DFT results

## Au2CaSrNa (No. 136)
DFT (r2SCAN) results
density ρ: 6.52 g cm⁻³
energy relative to competing phases: 28 meV per atom
cohesive energy per atom: 2.99 eV per atom
density of states at the Fermi level: 0.46 per eV per atom

## Cd5P2I4 (No. 8)
r2SCAN+rVV10 results
density ρ: 5.01 g cm⁻³
energy relative to competing phases: 12 meV per atom
cohesive energy per atom: 2.23 eV per atom

## TbGa3 (P63/mmc)
DFT (r2SCAN) results
density ρ: 7.98 g cm⁻³
energy relative to competing phases: -4 meV per atom
density of states at the Fermi level: 0.24 per eV per atom

## Zr3TeSe2 (No. 189)
DFT (r2SCAN) results
density ρ: 7.20 g cm⁻³
energy relative to competing phases: 23 meV per atom
cohesive energy per atom: 5.43 eV per atom
density of states at the Fermi level: 0.10 per eV per atom

## ErCsO2 (No. 122)
PBE0 results
density ρ: 5.92 g cm⁻³
energy relative to competing phases: 26 meV per atom

## β-NaFeO2-type GaLiS2
DFT (r2SCAN) results
density ρ: 2.91 g cm⁻³
energy relative to competing phases: -103 meV per atom
cohesive energy per atom: 3.77 eV per atom
experimental value: density = 2.94 g/cm³ (calculated X-ray density)

## InNb8Sb (No. 166)
DFT (r2SCAN) results
density ρ: 8.69 g cm⁻³
energy relative to competing phases: 127 meV per atom
cohesive energy per atom: 5.69 eV per atom
density of states at the Fermi level: 1.00 per eV per atom

## PtVO4 (P21/m)
r2SCAN+U results
density ρ: 7.74 g cm⁻³